Calculated properties

Within DFT (r2SCAN), Gd3CoNi in C2/m is found to have a computed band gap of 0.00 eV. Within hybrid DFT (HSE06), tetragonal Bi₄BaO₆Cl₂ in I4/mmm, No. 139 is found to have a computed band gap of 0.41 eV. Within GW (G₀W₀@r²SCAN), RuSbAs in Pmn21 is found to have a computed band gap of 0.64 eV. orthorhombic MoUCsO₆ in Imma, No. 74 was studied in hybrid DFT (HSE06), where its computed band gap equals 0.26 eV. Within r²SCAN+rVV10, K3TaI2Cl6 in C2/m is found to have a computed band gap of 1.46 eV. Ac2MgCoO6 in Fm-3m was studied in hybrid DFT (HSE06), where its computed band gap equals 2.84 eV. BaFe(SeO4)2 in P-1 was studied in hybrid DFT (HSE06), where its computed band gap equals 2.75 eV. Within hybrid DFT (HSE06), cubic ZnRhRuSb in F-43m, No. 216 is found to have a computed band gap of 0.00 eV.